Simulation summary

Task: estimate the DD-RSH-CAM result for Ag2GaBiGeO6 (space group C2).
Answer: calculated band gap 4.16 eV